Calculated properties

formula, space group, case, method, result, experiment
argutite (germanium(IV) oxide), -, sheared by +4.5% between the [001] and [110] axes, SOGGA11, energy difference ΔE with respect to the unstrained lattice 8.663 meV per atom; σ_shear 6.447 GPa, -
Ti₃Pd₅, P4/mmm, "(001)-plane biaxial strain: +3%, cell clamped out of plane", HISS, electronic DOS in a window of about ±0.2 eV centered on the Fermi energy 0.400 states/eV per atom; energy difference ΔE with respect to the unstrained lattice 32.07 meV per atom; half-trace of the in-plane stress tensor (compression negative) 10.49 GPa, -
hcp indium metal, P6₃/mmc, "input structure: Cmcm, No. 63", PBEsol, lowest zone-center optical phonon frequency (negative if imaginary) 39.82 cm⁻¹, -
TiRhAl, P6₃/mmc, -, r²SCAN, atomic volume 14.6 Å³/atom, -
calcium titanate-type magnesium aluminium oxide, -, -, PBEsol, lowest zone-center optical phonon frequency (negative if imaginary) 112.0 cm⁻¹; mean high-frequency relative permittivity 3.330; directionally averaged long-wavelength refractive index 1.825, "MgAl2O4 (Fd-3m): electronic permittivity 2.95 (square of refractive index, labelled sodium D line); MgAl2O4 (spinel, Fd-3m): refractive index 1.719 (at 589 nm, natural mineral)"
Sr₂V₂O₇ (distrontium divanadate), C2/m, -, HSE06+BSE, binding energy of the first direct exciton 2.249 eV; first bright exciton energy EX 3.340 eV; index of refraction n at a wavelength of 589 nm accounting for electron-hole attraction 1.944, -
BaTiP2S8, P-3, -, PET-OMat-S+D3(BJ) (machine-learned potential), atomic volume 21.0 Å³/atom, -
SrSnSeTe, Pmm2, -, SevenNet-0 (machine-learned potential), E_f -1.10 eV per atom, -
ZrAgZn₂, P4/mmm, -, PBEsol, "ab-plane ρ × λ 12.75 10⁻¹⁶ Ω m²; bulk resistivity × MFP, c direction 8.291 10⁻¹⁶ Ω m²; Poisson's ratio (Hill) 0.355; polycrystalline P-wave velocity 4.397 km s⁻¹; transverse wave speed cT in a polycrystalline solid 2.083 km s⁻¹; θD^el 271.6 K", -
YAuTe2, R-3m, -, PBEsol, CBM effective mass 0.25 m0, -
In₂Ga₂SSe₃, Pm, -, rVV10, atomic volume 27.2 Å³/atom, -
Sn3Ge2C, I-4m2, -, r²SCAN, theoretical density 5.906 g/cm^3; mean nearest-neighbour distance 2.463 Å; a-axis lattice constant 4.071 Å; unit-cell parameter c 17.42 Å; average distance from the C site to its 4 nearest neighbors 2.336 Å, -